[DD-PBE0 on HSE06 geometries] aluminium nitride, complex of a Li-on-Al substitution and a B-on-Al substitution, charge -1, spin 1/2, about C1 symmetry, nucleus: Al with 4 N at 1.86 to 1.96 Å, 1.96 Å from the atom with the most spin (remark: the isotropic part lacks core polarization): isotropic ²⁷Al hyperfine coupling a = -23.6 MHz, axial ²⁷Al hyperfine coupling b (A∥ = a + 2b) = 1.01 MHz
[hybrid DFT (HSE06)] α-Al2O3 [R-3c], C on O's site next to Ga on Al's site, charge 0, spin 1, about C1 symmetry, nucleus: Al with 5 O at 1.85 to 1.99 Å and 1 C at 1.94 Å, 1.94 Å from the atom with the most spin (remark: the isotropic part lacks core polarization): isotropic ²⁷Al hyperfine coupling a = 8.95 MHz, axial ²⁷Al hyperfine coupling b (A∥ = a + 2b) = 4.18 MHz